DFT results

## pristine ruthenium (0001) substrate, surface Ru atom (bonded to 9 Ru, and to O of the adsorbate; level with the adsorbate-free surface's top heavy atom) beside the adsorbed product of the step MoO2Cl* → MoO2* + Cl* (earlier: MoO2Cl2 dissociates at its bond to Cl), coverage 0.99 per nm²
r2SCAN+rVV10 results
remark: the product may have lower forms
shortest bond length Ru-Ru: 2.57 Å
longest bond length Ru-Ru: 2.83 Å
bond length Ru-O (to the adsorbate): 2.06 Å